Rb3Cu2Cl9 [C2/c] was studied in HSE, where its volume equals 28.6 Å³ per atom.
Within r2SCAN+rVV10, MgCoTe3 [P21] is found to have a volume of 27.1 Å³ per atom.
Gd4O5 [P2] was studied in r²SCAN, where its volume equals 17.6 Å³ per atom.
Within r²SCAN, orthorhombic GaNiCuS<sub>3</sub> [C222<sub>1</sub>] is found to have a volume of 18.1 Å³ per atom.